First-principles data

r2SCAN gives NbSrO₃ (#63) an average surface energy of the equilibrium crystal shape of 1.02 J m⁻², a proportion of the equilibrium particle surface occupied by the dominant facet type of 35 %, a flatness of the Wulff polyhedron of 1.18, an elongation of the crystal's equilibrium form of 1.05, a Wadell sphericity of the Wulff polyhedron of 0.90 and a formation energy of a 5-nanometer particle of -2.890 eV atom⁻¹.

HSE06 predicts that Mg₂KRb₂F₇ (#139) has a calculated band gap of 9.0 eV.

r2SCAN predicts that Be₃Hf₂Na (#166) has a G-modulus of 25 GPa and an E-modulus of 61 GPa.

r²SCAN+rVV10 gives Tb₂Te₂Se (#62) (elements: metals) a formation energy E_f of the most favorable swap defect between two different elements of 3.05 eV.

r2SCAN predicts that Mn4CoPb2 (I4/mcm) has a V/N of 19 Å³ per atom.

r2SCAN predicts that the (10-14) surface of CsYSc2Te4 (R-3m) has a work function of 3.0 eV.

r2SCAN gives the (100) ZnMo₂Si₂ surface (#127) a work function of 4.5 eV.

r2SCAN gives the (101̄1) Sc₂BAs₃O₁₂ surface (#176) an ionization potential (IP) of 7.3 eV.

In the lab, TiO2 (anatase, I41/amd) shows a smallest direct gap of 3.5 eV. HSE06 gives titanium dioxide (#87) a calculated smallest direct gap of 3.98 eV.

HSE06 predicts that Ba7Cu8PdSi16O48 (P1) has a calculated band gap of 3.3 eV.

r2SCAN predicts that CuRh₇Ge₈ (#8) has a ΔHf of -0.5 eV atom⁻¹.

r²SCAN+rVV10 predicts that Mg₁₀Sb₂Te₇ (#119) has a net spin moment of 0.0 μB/atom.